Calculated properties

## Pb3Sn2S2Se3 (R3m, #160), (11-20) in-plane biaxial strain of -1%
GGA-PBEsol results
energy relative to the unstrained cell: 1.792 meV/atom
mean in-plane stress, positive in tension: -1.098 GPa

## CsKBr2 (Fm-3m, #225)
GGA-PBEsol results
bulk modulus: 17 GPa

## LiCuSc2Se4 (I-42m, #121), [100], [001] shear strain component = +5.4%
PET-OMat-S (machine-learned potential) results
energy relative to the unstrained cell: 2.896 meV/atom
shear stress: 0.690 GPa

## InGaZnO4 (R3m), +1% biaxial strain in the (0001) plane
optPBE-vdW results
volume: 12.4 Å³ per atom

## RuAg (Pm-3m)
GGA-PBEsol results
volume: 14.9 Å³ per atom

## Ti2Al3 (P4/m, #83)
r²SCAN results
volume: 15.9 Å³ per atom

## Al5PSb4 (I-4, #82), (001) in-plane biaxial strain of -1.2%
r²SCAN results
volume: 27.1 Å³ per atom

## InAl3P3Sb (Amm2, #38), lattice parameters set to GaAl3P3Sb values
r2SCAN+D3(BJ) results
remark: doubtful: the gap is so narrow that the bands may be crossed or inverted
calculated band gap: 0.07 eV

## AuInAg (R-3m, #166)
r²SCAN results
formation energy: -0.11 eV per atom

## CoNiW2Sb4 (P-3m1, #164)
r²SCAN results
volume: 18.5 Å³ per atom

## Ce2O2S (P-3m1, #164)
MACE-MPA-0 (machine-learned potential) results
volume: 18.3 Å³ per atom

## AgCl (P6_3mc, #186)
M08-HX results
calculated band gap: 5.11 eV
experimental value: AgCl (phase not stated): band gap 3.2 eV (50 K)

## Hf2ZrS2Se4 (C2/m, #12)
PET-OMat-S+D3(BJ) (machine-learned potential) results
volume: 23.5 Å³ per atom

## MoN2 (P63/mmc), +1.2% uniaxial strain along [11-20]
GGA-PBEsol results
calculated smallest direct gap: 1.256 eV

## AuSi (Immm, #71)
HSEsol results
calculated band gap: 0.00 eV

## CrCu4In (F-43m)
PBEsol+DMFT results
largest lasting moment of a d shell in the paramagnet: 4.208 μB
largest instantaneous moment of a d shell: 4.312 μB

## Sn2MnTe4 (C2/m, #12)
GGA-PBEsol results
formation energy: -0.15 eV per atom

## CdTiSeO6 (P312, #149), lattice parameters set to CdTiTeO6 values
mTASK results
calculated smallest direct gap: 3.074 eV

## Cs5K3S2Se2 (Cm, #8), uniaxial strain ∥ [100]: +2.4%, transverse dimensions constant
GGA-PBEsol results
static dielectric constant: 7.4

## WAl (I4_1/amd, #141)
GGA-PBEsol results
volume: 14.9 Å³ per atom

## Cu2GaAlSe4 (I-4, #82), lattice parameters set to Cu2GaAlS4 values
r²SCAN results
static dielectric constant: 9.2

## GeBi2Se4 (R3m, #160)
r2SCAN+rVV10 results
density: 6.891 g/cm³
mean distance to the nearest neighbour: 2.813 Å
lattice constant a: 4.057 Å
lattice constant c: 40.91 Å
mean distance from the Bi site to its 6 nearest neighbours: 2.951 Å

## LaFe2Si (R-3m, #166)
r²SCAN results
volume: 18.8 Å³ per atom

## L12 TiAl3 (Pm-3m), +1% uniaxial strain along [110]
PET-OMAD-S (machine-learned potential) results
remark: without LO-TO splitting
highest zone-center phonon frequency: 337 cm⁻¹